First-principles data

We ran PBEsol on titanium atoms randomly occupying silicon lattice sites in TiSi2 in Fddd, orthorhombic (c = 6.2/100 per lattice site, or 9% relative to Si sites only) and found that its typical distance from Ti to the nearest Ti is 2.76 Å, its typical distance from Ti to the nearest Si is 2.54 Å and its typical distance from Si to the nearest Si is 2.52 Å.
When randomly located titanium vacancy defects (V_Ti) in TiC in Fm-3m, cubic (c = 5.8/100 per lattice site, or 12% relative to Ti sites only) is calculated with PBEsol (remark: many defects may have changed form on relaxing; some light atoms bonded to each other), the typical distance from Ti to the nearest Ti is 2.99 Å, the typical distance from Ti to the nearest C is 2.11 Å and the typical distance from C to the nearest C is 2.97 Å.